Simulation summary

Calculations on BaW4O12 [#229] with HSE06 hybrid DFT (remark: doubtful: the k-mesh, or the interpolation on it, may be too coarse) yield a density of states within about 0.4 eV of the Fermi energy of 0.140 states/eV per atom.

Calculations on the Co3Ni(111) surface [#221] (film 6.0 angstroms in thickness) with DFT-LDA yield a theoretical band gap of 0.00 eV.

With rVV10, we obtain for U4SbPN4 [Cmmm] a V/N of 18.1 Å3/atom.

Calculations on the (100) surface of RaBe2P2 [I4/mmm] (5.6 Å film) with BEEF-vdW (remark: doubtful: it includes the strain energy of another functional's geometry) yield a γ_surf of 0.92 J/m2.

With WC, we obtain for Hg substituting for Ga (Hg_Ga) in Ga2S2Se [#109] (substituted fraction x = 1/12) (remark: doubtful: it includes the strain energy of another functional's geometry) a ΔE_sub of 2.20 eV.

Calculations on Zn substituting for Ga (Zn_Ga) in a sheet of RhGaSe3 (substituted fraction x = 1/4) with EV93 (remark: doubtful: the moment doesn't fit the electron count, so bands are partly filled on this k-mesh) yield a net spin magnetic moment per cell of 0.673 μ_B and a maximum local spin moment of 0.081 μ_B.

With r2SCAN meta-GGA, we obtain for the KCNSe(010) surface [#57] (film 10.0 angstroms in thickness) a theoretical direct gap Eg,dir of 4.270 eV.

Calculations on the Pd3Se2(100) surface [#63] (film 5.4 angstroms in thickness) with r2SCAN meta-GGA yield an average distance from each atom to its closest neighbor of 2.511 Å, a separation of the film's two opposite outermost atomic planes of 3.759 Å and a shortest nearest-neighbor distance of 2.475 Å.

With HSE06 hybrid DFT, we obtain for the NiCu2Sn4(010) surface [#12] (film 6.2 angstroms in thickness) a theoretical band gap of 0.00 eV.

With BEEF-vdW, we obtain for La2Ni4Sb2CN [#12] a density of states within about 0.4 eV of the Fermi energy of 0.759 states/eV per atom and an enthalpy of mixing ΔH_mix from the Cmcm end members LaNi2SbN and LaNi2SbC of 3.721 meV per atom.

Calculations on full-Heusler Rh2NiSn with DFT (PBEsol) yield a density of states within about 0.2 eV of the Fermi energy of 1.280 states/eV per atom, an average electron speed at the Fermi level of 1.870 10⁵ m/s, a spin polarization near the Fermi level of -69.09 % and a maximum local spin moment of 0.599 μ_B.

Calculations on KAcSeTe [#160] with SG4 (remark: doubtful: it includes the strain energy of another functional's geometry) yield an enthalpy of formation of -1.55 eV atom⁻¹.

Calculations on the TiIn2(100) surface [#65] (film 8.5 angstroms in thickness) with r2SCAN+SOC yield a density of states within about 0.2 eV of the Fermi energy of 0.772 states/eV per atom.

With BEEF-vdW, we obtain for W substituting for Ta (W_Ta) in NaBi2TaO6 [#146] (substituted fraction x = 1/4) (remark: doubtful: it includes the strain energy of another functional's geometry) a ΔE_sub of 3.72 eV.

Calculations on Nb5CrMn4 [P4/mmm] with DFT (PBEsol) yield a C13 of 135.7 GPa, a C33 of 428.9 GPa, a C44 of 50.23 GPa, a maximum local spin moment of 0.246 μ_B, a Poisson's ratio (Voigt–Reuss–Hill average) of 0.346 and a longitudinal wave speed cL in a polycrystal of 6.241 km s⁻¹.

Calculations on Ca3ZnN [#221] with DFT (PBEsol) yield an enthalpy of formation of -0.54 eV atom⁻¹.

Calculations on a neutral In vacancy defect (v_In) (site 1 of 2) in In3GaP4 [#115] (32-atom supercell, referenced to the pure elements) with r2SCAN+D3(BJ)-ATM yield a ΔEf of 4.77 eV.

Calculations on a neutral Tl self-interstitial (Tl_i) in Li2ThTl2S4 [#12] (36-atom supercell, referenced to the pure elements) with r2SCAN meta-GGA yield a ΔEf of 1.62 eV.

Calculations on ReSTe [#2] with DFT-LDA yield an orientationally averaged effective hole mass (harmonic average) of 0.603 m0.

With DFT (PBEsol), we obtain for Li substituting for Ga (Li_Ga) (site 1 of 2) in monoclinic gallium(III) sulfide (substituted fraction x = 1/24) (remark: doubtful: the moment doesn't fit the electron count, so bands are partly filled on this k-mesh) a net spin magnetic moment per cell of 0.910 μ_B and a maximum local spin moment of 0.320 μ_B.

With HSE12s, we obtain for the PdAu2Sn6(100) surface [#12] (film 20.2 angstroms in thickness) a theoretical band gap of 0.00 eV.

With OFR2, we obtain for O substituting for N (O_N) (site 2 of 7) in Hf2Zr2Ti3N7 [#160] (14.3% O substitution) a density of states within about 0.4 eV of the Fermi energy of 0.394 states/eV per atom.

Calculations on a neutral Mo vacancy defect (v_Mo) in BaMo6Te8 [#148] (simulation box of 30 atoms) with DFT (PBEsol) (remark: doubtful: the average over energy may be far from the value at the Fermi level itself, and can even change the other way) yield a density of states within about 0.4 eV of the Fermi energy of 0.396 states/eV per atom.

With DFT (PBEsol), we obtain for Cu substituting for Pt (Cu_Pt) in RhCo6Pt [#123] (substituted fraction x = 1/4) a lattice parameter along the a axis of 3.580 Å, a lattice parameter c of 7.135 Å, an average distance from the dopant site to its 12 nearest neighbors of 2.496 Å and a lattice volume change on a per-atom basis of -1.099 %.

Experiment gives CdTe (F-43m) a band gap of 1.45 eV (298 K). Calculations on cadmium telluride [#136] with r2SCAN meta-GGA yield a theoretical direct gap Eg,dir of 1.294 eV.

With PET-OMat-S (machine-learned potential), we obtain for neutral Rh on the Co site (Rh_Co) in RhCoZnGa [#216] (32-atom supercell, referenced to the pure elements) a ΔEf of -0.91 eV.

With r2SCAN meta-GGA, we obtain for the IrNiSn4(101) surface [#123] (film 3.6 angstroms in thickness) a work function of 4.20 eV.

With r2SCAN meta-GGA, we obtain for a neutral N vacancy defect (v_N) in SrCaNI [#187] (32-atom supercell, referenced to the pure elements) a ΔEf of 3.47 eV.

With vdW-DF2, we obtain for Hf substituting for Nb (Hf_Nb) in NbAu2 [#139] (substituted fraction x = 1/9) a density of states within about 0.4 eV of the Fermi energy of 0.675 states/eV per atom.

Calculations on MgSc2Zn [#99] with r2SCAN meta-GGA yield a V/N of 21.1 Å3/atom.

With SevenNet-0 (machine-learned potential), we obtain for trirutile zinc tantalate a bulk modulus B of 182 GPa.

With HSE06 hybrid DFT, we obtain for the CsK2Cl3(010) surface [#71] (film 9.8 angstroms in thickness) a theoretical band gap of 5.91 eV.